Mg2Mn9GaO16 (R3m); PBE+U; a 6.093 Å; c 29.89 Å
Mo₂SSe₃, 2D slab; DFT (PBEsol); conduction-band effective mass 0.60 m_0
sodium tantalum niobium oxide (Na₃TaNb₂O₉) (No. 38); PBE0@PBE; theoretical band gap 4.66 eV
aluminum copper gallium oxide (AlCu₂GaO₄) (No. 164); DFT (PBEsol); E_form -1.77 eV per atom
tantalum niobium carbide (Ta₃NbC₄) (No. 25), +1.5% uniaxial strain parallel to [001]; DFT (PBE); a 3.041 Å; b-axis length 5.746 Å; c 5.373 Å; density 12.10 g/cc; mean distance to the closest neighbouring atom 2.278 Å; minimum first-shell coordination distance d_min of Nb 2.283 Å
tantalum nitride (TaN) (No. 194); DFT (PBE) (remark: without LO-TO splitting); maximum zone-center phonon frequency (no LO-TO splitting) 651 cm-1
scandium gallium zinc oxide (ScGaZnO₄) (No. 74); DFT (PBEsol); average volume per atom 11.1 A^3/atom
PbSi2C2Sn (P3m1), +0.75% biaxial strain in the (0001) plane; rev-vdW-DF2; DOS within ~0.2 eV of EF 0.297 states/eV per atom; E_strain 1.959 meV atom⁻¹; average in-plane normal stress (+ tensile, − compressive) 2.458 GPa